{"compound": "monoclinic AuRhTe4", "space_group": "C2/m", "system": "(1 0 0) surface plane", "method": "r2SCAN+rVV10", "surface energy [J/m2]": 0.4}
{"compound": "orthorhombic YAlC", "space_group": "Cmcm", "system": "(1 5 0) surface plane", "method": "vdW-DF3-opt2", "surface energy [J/m2]": 1.4}
{"compound": "tetragonal CsRbS", "space_group": "P4/nmm", "method": "r2SCAN+rVV10", "density [g/cm³]": 3.71, "energy above competing phases [meV/atom]": 32, "cohesive energy [eV/atom]": 2.80}
{"compound": "Mg7CdZn56O64", "space_group": "Cm", "method": "DFT-r2SCAN", "energy of formation [eV/atom]": -1.8}